tetragonal Hf₂Pt₉Bi (P4/mmm), neutral vacancy on the Hf sublattice (V_Hf), 24 atoms per supercell; r²SCAN; average nearest-neighbor outward relaxation at the defect site: -0.044 Å; maximum displacement of a host atom from its unrelaxed position: 0.300 Å
orthorhombic Mg₅Y₆Bi (Immm), neutral vacancy on the Y sublattice (V_Y) (next to 1 Bi, 7 Mg and 6 Y), 24 atoms per supercell; r²SCAN (remark: doubtful: the result may have an error that comes from the set-up or the analysis); average nearest-neighbor outward relaxation at the defect site: -0.115 Å
Ga8As7Sb (Pm), neutral As vacancy (site 4 of 7), 32-atom cell; r²SCAN; average nearest-neighbor outward relaxation at the defect site: -0.239 Å; maximum displacement of a host atom from its unrelaxed position: 0.765 Å
tetragonal Rb₂SiH₅F (I4mm), neutral vacancy on the H sublattice (V_H) (site 1 of 2), 36 atoms per supercell; r²SCAN; average nearest-neighbor outward relaxation at the defect site: 0.009 Å; maximum displacement of a host atom from its unrelaxed position: 0.038 Å
cubic Ti₃In (Pm3̄m), neutral In on the Ti site (In_Ti), 32 atoms per supercell; r²SCAN; average nearest-neighbor outward relaxation at the defect site: 0.029 Å; maximum displacement of a host atom from its unrelaxed position: 0.037 Å
triclinic Sr₄Hf₃TiO₁₂ (P1̄), neutral vacancy on the Sr sublattice (V_Sr) (8-fold site), 40 atoms per supercell; r²SCAN; average nearest-neighbor outward relaxation at the defect site: 0.203 Å; maximum displacement of a host atom from its unrelaxed position: 0.554 Å
hexagonal CuGe (P6₃/mmc), neutral vacancy on the Cu sublattice (V_Cu), 32 atoms per supercell; r²SCAN; average nearest-neighbor outward relaxation at the defect site: -0.091 Å; maximum displacement of a host atom from its unrelaxed position: 0.099 Å
monoclinic Co₅Ga₃Sn₂ (P2₁/m), neutral vacancy on the Sn sublattice (V_Sn) (8-fold site), 40 atoms per supercell; r²SCAN; average nearest-neighbor outward relaxation at the defect site: -0.184 Å; maximum displacement of a host atom from its unrelaxed position: 0.297 Å